DFT results

r²SCAN run on Os4Au5 [I4/mmm] finished: elastic stiffness coefficient c33 = 369.4 GPa, elastic stiffness coefficient c44 = 101.3 GPa, Voigt-Reuss-Hill Poisson ratio ν_VRH = 0.355, longitudinal wave velocity of the polycrystalline aggregate = 3.975 km s⁻¹, transverse elastic wave velocity in the polycrystal = 1.886 km s⁻¹, Debye temperature ΘD from the average sound velocity = 250.8 K
PBEsol run on HfAgSi2 [P4/nmm], in the HfCuSi2 lattice finished: elastic stiffness coefficient c33 = 270.9 GPa, elastic stiffness coefficient c44 = 110.8 GPa, Voigt-Reuss-Hill Poisson ratio ν_VRH = 0.285, longitudinal wave velocity of the polycrystalline aggregate = 5.885 km s⁻¹, transverse elastic wave velocity in the polycrystal = 3.228 km s⁻¹, Debye temperature ΘD from the average sound velocity = 436.6 K
HSE06 run on ordered Mo0.5W0.5Al5 [P312] finished: elastic stiffness coefficient c33 = 303.8 GPa, elastic stiffness coefficient c44 = 118.4 GPa, Voigt-Reuss-Hill Poisson ratio ν_VRH = 0.181, longitudinal wave velocity of the polycrystalline aggregate = 7.463 km s⁻¹, transverse elastic wave velocity in the polycrystal = 4.659 km s⁻¹, Debye temperature ΘD from the average sound velocity = 617.4 K
r²SCAN run on Sc4Sb2BiP [P-3m1] finished: elastic stiffness coefficient c33 = 129.2 GPa, elastic stiffness coefficient c44 = 64.01 GPa, Voigt-Reuss-Hill Poisson ratio ν_VRH = 0.250, longitudinal wave velocity of the polycrystalline aggregate = 4.886 km s⁻¹, transverse elastic wave velocity in the polycrystal = 2.820 km s⁻¹, Debye temperature ΘD from the average sound velocity = 322.3 K
r²SCAN run on ordered Cd0.2Hg0.4Zn0.4S [R3m] finished: elastic stiffness coefficient c33 = 122.2 GPa, elastic stiffness coefficient c44 = 16.99 GPa, Voigt-Reuss-Hill Poisson ratio ν_VRH = 0.358, longitudinal wave velocity of the polycrystalline aggregate = 3.975 km s⁻¹, transverse elastic wave velocity in the polycrystal = 1.870 km s⁻¹, Debye temperature ΘD from the average sound velocity = 219.8 K
rev-vdW-DF2 run on ZrHfSnS6 [P3m1], in the ZrHfSnSe6 lattice finished: elastic stiffness coefficient c33 = 6.36 GPa, elastic stiffness coefficient c44 = 4.88 GPa, Voigt-Reuss-Hill Poisson ratio ν_VRH = 0.125
PBEsol run on ordered Sr0.25Ca0.75Au [P3m1] finished: elastic stiffness coefficient c33 = 18.97 GPa, elastic stiffness coefficient c44 = 9.98 GPa, Voigt-Reuss-Hill Poisson ratio ν_VRH = 0.363, longitudinal wave velocity of the polycrystalline aggregate = 2.407 km s⁻¹, transverse elastic wave velocity in the polycrystal = 1.116 km s⁻¹, Debye temperature ΘD from the average sound velocity = 121.7 K
PBEsol run on BiSF [P4/nmm], in the YSF lattice finished: elastic stiffness coefficient c33 = 243.3 GPa, elastic stiffness coefficient c44 = 46.72 GPa, Voigt-Reuss-Hill Poisson ratio ν_VRH = 0.338, longitudinal wave velocity of the polycrystalline aggregate = 5.164 km s⁻¹, transverse elastic wave velocity in the polycrystal = 2.555 km s⁻¹, Debye temperature ΘD from the average sound velocity = 340.6 K
r²SCAN run on Mg3Cd3S4Se2 [P3m1], in the Mg3Zn3S4Se2 lattice finished: elastic stiffness coefficient c33 = 121.0 GPa, elastic stiffness coefficient c44 = 7.94 GPa, Voigt-Reuss-Hill Poisson ratio ν_VRH = 0.455, longitudinal wave velocity of the polycrystalline aggregate = 4.940 km s⁻¹, transverse elastic wave velocity in the polycrystal = 1.422 km s⁻¹, Debye temperature ΘD from the average sound velocity = 171.9 K
PBEsol run on BaAlTe2F [P4/mmm], in the BaScTe2F lattice finished: elastic stiffness coefficient c33 = 62.43 GPa, elastic stiffness coefficient c44 = 27.88 GPa, Voigt-Reuss-Hill Poisson ratio ν_VRH = 0.223, longitudinal wave velocity of the polycrystalline aggregate = 3.658 km s⁻¹, transverse elastic wave velocity in the polycrystal = 2.183 km s⁻¹, Debye temperature ΘD from the average sound velocity = 238.6 K
HSE06 run on AgAl2Se4 [P-42m] finished: elastic stiffness coefficient c33 = 48.29 GPa, elastic stiffness coefficient c44 = 15.38 GPa, Voigt-Reuss-Hill Poisson ratio ν_VRH = 0.341, longitudinal wave velocity of the polycrystalline aggregate = 3.459 km s⁻¹, transverse elastic wave velocity in the polycrystal = 1.698 km s⁻¹, Debye temperature ΘD from the average sound velocity = 192.7 K
PBEsol run on B3Al3As2Sb4 [P3m1] finished: elastic stiffness coefficient c33 = 186.4 GPa, elastic stiffness coefficient c44 = 28.75 GPa, Voigt-Reuss-Hill Poisson ratio ν_VRH = 0.322, hardness (Vickers, empirical estimate) = 4.137 GPa, longitudinal wave velocity of the polycrystalline aggregate = 4.657 km s⁻¹, transverse elastic wave velocity in the polycrystal = 2.386 km s⁻¹
PBEsol run on Zr2NbGe2 [P4/mbm] finished: elastic stiffness coefficient c33 = 231.7 GPa, elastic stiffness coefficient c44 = 116.7 GPa, Voigt-Reuss-Hill Poisson ratio ν_VRH = 0.233, longitudinal wave velocity of the polycrystalline aggregate = 6.095 km s⁻¹, transverse elastic wave velocity in the polycrystal = 3.595 km s⁻¹, Debye temperature ΘD from the average sound velocity = 452.3 K
rev-vdW-DF2 run on Sn2TeO6 [P-31m] finished: elastic stiffness coefficient c33 = 30.70 GPa, elastic stiffness coefficient c44 = 7.89 GPa, Voigt-Reuss-Hill Poisson ratio ν_VRH = 0.261
r²SCAN run on MgSc2SnO6 [R3] finished: elastic stiffness coefficient c33 = 253.6 GPa, elastic stiffness coefficient c44 = 84.73 GPa, Voigt-Reuss-Hill Poisson ratio ν_VRH = 0.290, longitudinal wave velocity of the polycrystalline aggregate = 7.750 km s⁻¹, transverse elastic wave velocity in the polycrystal = 4.212 km s⁻¹, Debye temperature ΘD from the average sound velocity = 619.0 K
PBEsol run on Pd5Pt [P-62m] finished: elastic stiffness coefficient c33 = 316.5 GPa, elastic stiffness coefficient c44 = 34.38 GPa, Voigt-Reuss-Hill Poisson ratio ν_VRH = 0.394, longitudinal wave velocity of the polycrystalline aggregate = 4.532 km s⁻¹, transverse elastic wave velocity in the polycrystal = 1.894 km s⁻¹, Debye temperature ΘD from the average sound velocity = 260.5 K